First-principles data

single Si adatom on the Ir(111) surface / r2SCAN+rVV10 / d_TS(ad–Ir), shortest, lowest-barrier hop 2.30 angstrom / height h at the TS of the most favorable hop, above the top atom of the clean surface 1.86 angstrom / q_Bader at the saddle point of the easiest hop 1.05 e / size of the adatom's Hirshfeld spin moment at the activated state of the easiest hop 0.00 Bohr magnetons
SiH2OC(CH3)(CHC(CH3)(O))* → acac* + SiH2* on the Si-terminated CoSi2(111) surface, acac: acetylacetonate / harmonic transition-state theory on rev-vdW-DF2 (remark: this method missed its lab check on barriers) / log10(k_1/s⁻¹), forward step, T = 200 °C 4.5 / log10(k_1/s⁻¹), forward step, T = 300 °C 6.1 / log10(k_1/s⁻¹), forward step, T = 400 °C 7.3 / log10 of the site-normalized backward rate constant in s⁻¹ at unit coverages, 300 °C 6.3
clean Si(100)-p(2×2) with buckled dimers, band of the symmetric C-H stretch of CH3 bonded to N (the higher in wavenumber of 2 such; one mode per cell) at the reacting site after the step Hf(NEtMe)4 → Hf(NEtMe)3* + NEtMe*, 1.2 nm² cell / GGA-PBEsol (remark: not checked against measurements; the product may have lower forms) / I_IR per cell (E ⊥ surface) 0.0 km/mol
bilayer of WSSe (S-W-Se from the bottom) on WSe2 sliding from AbA BaB to AbA CbC stacking, sites lettered from the bottom, anions in capitals, strained to a common lattice / HSE06-D3(BJ) on r2SCAN+rVV10 geometries (remark: not checked against measurements) / change in the electrostatic potential jump, upper minus lower vacuum -9.6 mV / switchable 2D polarisation (half the magnitude of the change in vertical dipole per unit area) 0.043 pC/m
magnesium oxide (MgO), Mg-site Cu (Cu_Mg), charge -1, no free-carrier scattering, 1e20 defects/cm³ / r2SCAN + T-matrix and Boltzmann transport (remark: this method missed its lab check on dopants that give free carriers; the defect's scattering is probably a little low) / κ_L (300 K, boundary MFP 20 nm) 17.5 W m-1 K-1 / κ_L (300 K, boundary MFP 100 nm) 27.4 W m-1 K-1 / κ_L (300 K, boundary MFP 1000 nm) 35.8 W m-1 K-1
single Pt adatom on the Si-terminated I4/mmm Pt2Si(001) surface, ideal cut, lowest-energy termination / r²SCAN (remark: this method missed its lab check on pure metals' adatoms; this ideal face wouldn't be stable in equilibrium) / E_m 0.27 eV / ΔE_f + ΔE_m for diffusive transport, stoichiometric crystal at 300 °C 1.03 eV
gas-phase dissociative electron attachment e⁻ + InMe2I → InMeI⁻ + CH3 / PBE0-D3(BJ)//ωB97X-D3(BJ) (remark: not checked against measurements) / thermochemical threshold at 0 K 0.38 eV
Hf3 P2 (space group Pnma), r2SCAN structure, axes b < c < a / HSE / areal ballistic conductance for transport normal to the (111) plane 0.263 ×10¹⁵ S/m²
bare W(110), reaction CoCp(CO)2 → C7H4CoO2* + H* (by C-H scission; CoCp(CO)2 = dicarbonyl(cyclopentadienyl)cobalt), 1.13 nm² cell / optB88-vdW//r2SCAN+rVV10 (remark: not checked against measurements) / reaction energy from the separated reactants to the adsorbed products -4.25 eV
S substituting for Al at the Σ5 (310)[001] symmetric tilt grain boundary in L1_2-Al3Sc, substituting for Al 1.9 Å from the boundary plane, one solute atom per 1.06 nm² / r²SCAN (remark: not checked against measurements) / solute binding energy relative to a substitutional site in bulk Al3Sc, negative if bound -1.60 eV
4H-silicon carbide (space group P6_3mc), C-site La (La_C), on the 2b site with 4 Si neighbours at a mean 1.88 Å / DD-RSH-CAM (remark: this method missed its lab check on levels) / spectral width of the emission at T = 300 K (h⁺ capture, initial q = -1) 0.35 eV
V_N defect in the interface region of Al2O3 on GaN(0001), 1.5 Å into the GaN from interface 1, the Ga face, (0001), of GaN against Al2O3, at a site bonded to 4 Ga / HSE (remark: one site in one model) / integrated spin density in charge state -2 1 Bohr magnetons / shortest distance between Ga atoms on opposite sides of the vacancy, charge state -2 2.65 angstrom / largest Hirshfeld-projected spin on any one atom, an Ga atom, charge state -2 0.15 Bohr magnetons
gaseous MnO2F⁻, quartet, anion of: fluorodioxomanganese / ωB97X-D3(BJ) (remark: a ground state's spin is unsure) / Hirshfeld atomic charge of Mn 0.36 e / Hirshfeld charge on each O atom -0.50 e / Hirshfeld atomic charge of F -0.36 e / Hirshfeld ρ_s(Mn) 2.78 / Hirshfeld spin on each O 0.08 / Hirshfeld ρ_s(F) 0.05
InGaZnO4 in the amorphous state, O atom (bonded to 2 Ga and 1 Zn; 3.20 Å from the defect) at interstitial H (charge -1; as a hydroxyl; nearest metals Ga at 2.2 Å, Zn at 2.4 Å, Ga at 2.4 Å, In at 2.9 Å and Ga at 3.0 Å) / HSE06 on r2SCAN geometries (remark: such values missed their lab check; a learned potential made the glass; metals trap two of the electrons, and in HSE06 such forms are almost never as stable as charge +1; includes a lasting rearrangement of the glass; the sign means little, as η is near 1) / C_Q(¹⁷O) 4.22 MHz
a free-standing (110) film of 8 cation layers cut from polar orthorhombic (Pca21) HfO2, polar axis c, in-plane lattice relaxed, with areas as cut, bare / r2SCAN on r2SCAN+rVV10 geometries (remark: not checked against measurements) / surface energy (mean of both faces) 1.8 J m-2 / total energy relative to the bulk m-phase (P21/c) 573.6 meV per cation / parent-crystal ΔE vs. bulk monoclinic (P21/c) 61.7 meV per cation / magnitude of the vacuum-level step across the film 0.00 eV
amorphous In-Ga-Zn-O (In:Ga:Zn = 2:3:1), Ga atom (bonded to 4 O; 3.35 Å from the defect) at interstitial H (charge +1; as a hydroxyl; nearest metals Ga at 2.6 Å, Zn at 2.6 Å, Ga at 2.6 Å, Ga at 2.9 Å and Ga at 3.3 Å) / LAK on r2SCAN geometries (remark: such values missed their lab check; a learned potential made the glass) / C_Q(⁷¹Ga) -12.2 MHz
the gas-phase dissociative electron attachment e⁻ + MoCl4Br → MoCl3Br + Cl⁻ / PBE0-D3(BJ)//ωB97X-D3(BJ) (remark: not checked against measurements) / thermochemical threshold at 0 K -1.66 eV
carbon (C) (space group Fd-3m), under a constant hydrostatic tension of 2 GPa, in tension along [100], other stresses relaxed, stress and strain counted from the hydrostatic state / r²SCAN / length of the most stretched C–C bond at 0% tensile strain 1.543 angstrom / length of the most stretched C–C bond at 1% tensile strain 1.547 angstrom / length of the most stretched C–C bond at 2.5% tensile strain 1.554 angstrom / length of the most stretched C–C bond at 5% tensile strain 1.566 angstrom / length of the most stretched C–C bond at 7.5% tensile strain 1.579 angstrom / length of the most stretched C–C bond at 10% tensile strain 1.592 angstrom
gaseous FCO⁻, singlet, much stretched, anion of: fluoroformyl radical / ωB97X-D3(BJ) / vibrational wavenumber in the harmonic approximation (mode 1 out of 3, lowest first) 201 1/cm / vibrational wavenumber in the harmonic approximation (mode 2 out of 3, lowest first) 484 1/cm / vibrational wavenumber in the harmonic approximation (mode 3 out of 3, lowest first) 1973 1/cm
cubic boron nitride, As at an interstitial site (As_i) / HSE (remark: a lower state may be missing; not converged with the cell's size; the guest may have taken a host atom's site; this method missed its lab check on levels) / zero-phonon line for electron capture in charge state +1 3.02 eV / relaxation energy for electron capture in charge state +1 2.28 eV
the gas-phase dissociative ionization e⁻ + SnMe3(OAc) → SnMe2(OAc) + CH3⁺ + 2 e⁻ / B2GP-PLYP-D3(BJ)//ωB97X-D3(BJ) (remark: not checked against measurements) / thermochemical threshold at 0 K 12.70 eV
reaction step Ta(NH2)Cl2(ad) → Ta(HCl)(NH)Cl(ad) over ε-TaN(10-11) with nitrogen termination / harmonic transition-state theory on optB88-vdW//rev-vdW-DF2 (remark: the same calculation in rev-vdW-DF2 missed its lab check on barriers) / log10(k_1/s⁻¹), forward step, T = 200 °C -11.6 / log10(k_1/s⁻¹), forward step, T = 300 °C -7.1 / log10(k_1/s⁻¹), forward step, T = 400 °C -4.0 / log10 of the reverse rate constant in s⁻¹ at 300 °C 4.6
gaseous YBr3, name: yttrium tribromide / binary-encounter-Bethe (BEB) theory on Hartree-Fock orbitals with an ωB97M-V threshold (remark: not checked against measurements; Hartree-Fock's electronic state may differ from DFT's) / total EI cross section (12 eV) 0.389 Å² / total EI cross section (15 eV) 3.39 Å² / total EI cross section (20 eV) 7.66 Å² / total EI cross section (30 eV) 12.3 Å² / total EI cross section (50 eV) 15.3 Å² / total EI cross section (70 eV) 15.5 Å²
hafnium silicate (HfSiO4) (space group I4_1/amd), B–vacancy complex (B_Si–v_O), in its lowest form at each charge / HSE (remark: not checked against measurements) / P_min (q = +1, E_F at VBM), lowest principal value of the elastic dipole tensor P_ij (P > 0 for expansion) -12.3 eV / intermediate principal value of the force dipole tensor (elastic dipole, positive for dilation of the crystal) in the +1 charge state, E_F at the valence band top -10.6 eV / P_1 in the +1 charge state for E_F = E_v (elastic dipole principal values ordered P_1 ≥ P_2 ≥ P_3, positive for dilatation of the crystal) 0.1 eV
polar orthorhombic (Pca21) Hf0.25Zr0.75O2, stress-free, one quasi-random Zr24Hf8O64 cell, uniform polarization reversal with oxygen crossing the cation planes, through Pbcm / r2SCAN+rVV10 / transition-state volume per cation 32.83 Å3 / calculated band-gap energy (at the transition state) 4.6 eV
gaseous IrH3(PF3)3 / ωB97X-D3(BJ) / dipole moment μ 1.16 D
amorphous SiO2 surface bearing 4.1 OH groups per nm², reaction O-H* + Ru(EtCp)(NC4H4) → O-Ru(EtCp)* + pyrrole (Ru(EtCp)(NC4H4) = (ethylcyclopentadienyl)(pyrrolyl)ruthenium), 1.45 nm² cell / r2SCAN+rVV10 (remark: one patch of a glass that a learned potential made; the slab has a lower form) / partial charge of the reacting Ru atom at the transition state from Bader analysis 0.74 e / partial charge of the reacting N atom at the transition state from Bader analysis -1.30 e
GaN(0001), with NH2 on three in four of the top Ga atoms and NH3 on the rest, band of the torsion of NH2 bonded to Ga (the 3rd highest in wavenumber of 4 such; 3 modes per cell), 1.0 nm² cell / r2SCAN+rVV10 (remark: not checked against measurements; the slab has an unscreened polarization field) / I_IR per cell (E ⊥ surface) 1.2 km/mol
OH-terminated disordered RuO2 layer on Ru(0001) at 3.8 OH/nm², modelling native ruthenium oxide, reaction SiMe3(NMe2) → C5H14NSi* + H* (by C-H scission; SiMe3(NMe2) = (dimethylamino)trimethylsilane), 1.57 nm² cell, gas at 10 Pa / transition-state theory on optB88-vdW//r2SCAN+rVV10 (remark: r2SCAN+rVV10 missed its lab check on sticking probabilities; includes a change of the surface's moments; includes a rearrangement of the surface; its electronic state is in doubt; one patch of a glass that a learned potential made; with estimated vibrations) / log10 of the first-order rate constant for reaction of the adsorbed species, in s⁻¹, at 250 °C 3.6
unsupported 6-cation-layer ZrO2 (010) slab cleaved from the monoclinic P21/c phase, with 2 × (O replaced by 2 F) on each face per 27 Å² cell / HSE06 on r2SCAN+rVV10 geometries (remark: not checked against measurements) / surface energy (mean of both faces, relative to the crystal and free HF and H2O at 0 K) -1.1 J m-2 / E − E_ref (ref.: bulk monoclinic P21/c with isolated HF and H2O at 0 K) -305.1 meV per cation / formation energy of the F-substituted slab from the clean slab and HF with loss of H2O, per O replaced by 2 F (negative if favourable) -1.999 eV / magnitude of the vacuum-level step across the film 0.00 eV / ionization energy shift with respect to the bare film (referenced to the bulk band edge, average of both faces) 1.04 eV
the gas-phase dissociation GaCl(OMe) → Ga(OMe) + Cl / ωB97M-V//ωB97X-D3(BJ) (remark: not checked against measurements) / bond dissociation energy (BDE) at 0 K 2.08 eV
beta-Ga2O3 (space group C2/m), C on O's site next to C on O's site, in its lowest form at each charge / DD-r2SCAN (remark: not checked against measurements) / relaxation volume for q = +1, E_F at the VBM 6.8 Å3 / Ω_rel for q = +1 with E_F at the conduction-band minimum 14.0 Å3